Calculations on Mn substituting for Co (next to 4 B, 2 Co and 9 Ni) in FeCo4Ni3B4 (space group Amm2) (1 in 12) with BEEF-vdW (remark: doubtful) yield an electronic density of states near the Fermi level (within about 0.4 eV) of 0.844 states/eV per atom, a spin polarization P close to the Fermi level of -24.85 %, a net magnetic moment of the simulation cell (spin only) of 17.51 μB and a highest spin moment of any atom of 2.720 μB.